First-principles data

compound	symmetry	method	remark	v$_{t}$ (polycrystal) [km s⁻¹]	Debye temperature from elastic constants [K]
Ca4Mn5CuNi2As8	Fmm2	PET-OMat-S (machine-learned potential)	-	1.734	223.3
Zr$_{2}$Hf$_{4}$C$_{3}$O$_{2}$	No. 5	PBEsol	-	3.340	468.3
CdPb$_{2}$S$_{3}$	No. 71	PBEsol	-	1.949	226.1
BaPdSeS	P21/m	PET-OMat-S+D3(BJ) (machine-learned potential)	-	1.883	210.4
W$_{5}$MoBa$_{2}$Se$_{6}$	No. 6	PET-MAD-S 1.6 (machine-learned potential)	-	1.797	209.8
Ag$_{4}$CuPt	No. 12	EAM (force field)	-	1.867	250.5
In$_{4}$CdZn$_{3}$La$_{4}$Mg$_{4}$	No. 215	PBEsol	-	2.219	254.7
V$_{2}$OH$_{2}$F$_{2}$	No. 15	PBEsol	-	3.246	489.6
PdCoTi$_{4}$	No. 123	PBEsol	-	2.981	406.6
Co3RuAg6Cu6	Pm	MACE-MPA-0 (machine-learned potential)	-	2.136	293.6
Hg$_{3}$ZnBa$_{8}$As$_{2}$P$_{6}$	No. 1	SevenNet-0 (machine-learned potential)	doubtful: it relaxed to a cell whose proportions differ from the given one's by over 8%	1.626	169.6
Pt$_{2}$Ni$_{6}$La$_{4}$SiGe$_{7}$	No. 121	SevenNet-0 (machine-learned potential)	-	1.826	235.5